rev-vdW-DF2 gives the reaction TaBr5* + Si* → TaBr4* + SiBr* on Si-terminated TaSi2(10-12) precovered with 11.8 Si per nm² (1.53 nm² cell) a d$_{TS}$(Ta-Br), breaking bond of 3.21 Å, a transition-state Br–Si distance for the bond being formed of 2.43 Å, a magnitude of the TS imaginary frequency with the slab atoms held fixed of 15 cm⁻¹, a net QTAIM charge on the adsorbate in the transition state of -0.03 e and a zero-point energy correction to the forward activation energy of -0.02 eV.